Calculated properties

Formula & Symmetry & System & Theory & Remark & Electron affinity χ [eV] & experiment \\
\hline
rutile TiO2 & P42/mnm & (001) surface, 8.8 Å film & DFT-PBEsol & - & 3.88 & TiO2 (rutile, P42/mnm): electron affinity = 3.9 eV (approximate) \\
wakefieldite (yttrium vanadate) & - & (110) surface, thickness t = 10.1 Å & RPBE & - & 4.60 & - \\
aluminium arsenide & - & (110) surface, thickness t = 16.2 Å & DFT-HSE06 & - & 4.07 & AlAs (F-43m): electron affinity = 3.5 eV (300 K) \\
BiGeScTe4 & R3m & freestanding sheet, 1-layer & r²SCAN+rVV10 & doubtful & 4.97 & - \\
Pb6SeTe5 & P-3m1 & (10-10) surface, thickness t = 11.7 Å & DFT-r2SCAN & - & 4.05 & - \\
Si2N2O & - & (110) film, about 14 Å thick, with P for the outermost N & PBEsol+D3 & - & 3.82 & - \\
PbCl2-type calcium difluoride & - & (010) surface, thickness t = 3.6 Å & DFT (LDA) & - & 1.31 & - \\
vacancy-ordered double perovskite dipotassium hexabromoplatinate & - & (111) surface, thickness t = 6.1 Å & r²SCAN+rVV10 & - & 4.82 & - \\
4H-plumbous iodide & - & freestanding sheet, 1-layer & r²SCAN+D3(BJ) & - & 3.68 & - \\
Al2GaIn3Se6 & - & freestanding sheet & DFT-r2SCAN & doubtful & 3.89 & - \\
disodium selenate & Fddd & (010) surface, thickness t = 12.9 Å & vdW-DF-cx & - & 3.56 & - \\
Cd3S2Se & Imm2 & (100) surface, thickness t = 10.4 Å & DFT-r2SCAN & - & 4.24 & - \\
Bi2GeTe4 & R-3m & freestanding sheet, 2-layer slab & DFT-r2SCAN & - & 4.18 & - \\
WMoTe4 & C2/m & sheet, 1 layer & DFT (LDA) & - & 3.95 & - \\
corundum-type In2O3 & R-3c & (0001) surface, 4.9 Å film & HSE06@PBE & - & 4.08 & In2O3 (Ia-3): electron affinity = 4.5 eV \\
rock-salt PbTe & Fm-3m & (001) surface, 16.1 Å film & WC & - & 3.81 & PbTe (Fm-3m): electron affinity = 4.7 eV \\